Computed values

WC gives YRhSi (space group P4/nmm) a calculated band gap of 0.00 eV.